First-principles data

Crystal	Space group	System	Functional	Remark	Result
Ir	Fm-3m, cubic	ruthenium atoms randomly occupying iridium lattice sites, 12.0 for every 100 atomic sites of the perfect crystal	PBEsol	-	density of states at the Fermi level 0.89 states/(eV atom)
dissociation of adsorbed SiH3CH3 into adsorbed SiH2CH3 and H on Ni/Si-terminated NiSi(111) with 6.9 preadsorbed Cl atoms per nm²	-	slab cell with a surface area of 1.16 nm²	rev-vdW-DF2	the saddle has no imaginary mode on a rigid slab; the surface itself rearranges	silicon-hydrogen distance in the activated complex (bond being broken) 2.10 Å; q_ads(TS), net Bader charge -0.12 e; zero-point energy contribution to the forward activation barrier -0.09 eV
CdSe	P63mc, hexagonal	wurtzite, (0001)[1-100] shear, all other stress components relaxed	r2SCAN	-	relative volume change at 1.4% shear strain 0.0 %; relative volume change at 3.5% shear strain -0.1 %; relative volume change at 7% shear strain -0.2 %; relative volume change at 10.5% shear strain -0.5 %; relative volume change at 14% shear strain -0.9 %; relative volume change at 17.5% shear strain -1.5 %
otherwise hydrogen-covered germanium (110) surface	-	reaction F* + H* → HF(g) (recombinative desorption) at two top atoms that face each other across a trough (Ge-F and Sn-H), in-plane supercell area 1.36 nm²	r2SCAN+rVV10	-	d(F–H) at the TS (bond formed) 1.12 Å; d(Sn–H) at the TS (bond cleaved) 2.09 Å; d(Ge–F) at the TS (bond cleaved) 2.05 Å; lower bound on the TS imaginary frequency 325 1/cm
zinc blende GaN with Li on 12.5% of the cation sites and Hf on 25% of the cation sites	-	stress-free, one quasi-random Ga30Hf12Li6N48 cell	LDA	not checked against measurements	lattice parameter a 4.574 Å
4H-SiC	-	silicon-site boron paired with carbon-site sulfur, 4H polytype, charge 0, spin 1/2, on the hexagonal site of C and the hexagonal site of Si, about Cs symmetry, nucleus: C with 4 Si at 1.89 Å, 3.57 Å from the atom with the most spin, mean of 2 alike	r2SCAN on HSE06 geometries	the cell is far too small for this state; sensitive to the k-mesh	site spin magnetisation (Voronoi-cell integration) 0.006 electrons
clean Re(0001) single-crystal surface	-	ordered monolayer of the amine C6H7N (R-NH2 → RNH2*, R = phenyl), 4.36 × 10¹⁴ molecules/cm², 2 per cell	rev-vdW-DF2	not every molecule is bonded to the surface	average number of bonds between adsorbate and surface, N_b 0.5 per molecule; bond distance between the adsorbate N and the surface Re 2.30 Å
amorphous 10:1:1 indium-gallium-zinc oxide	-	O atom (bonded to 3 In; 2.26 Å from the defect) at an O vacancy holding two H (charge +2; as one H on metal and a hydroxyl; the missing O was bonded to 2 In and 1 Ga; nearest metals Ga at 1.8 Å, In at 2.0 Å, In at 2.3 Å, In at 3.2 Å and In at 3.5 Å)	HSE06 on r2SCAN geometries	such values missed their lab check; a learned potential made the glass	nuclear quadrupole coupling constant C_Q of ¹⁷O 4.21 MHz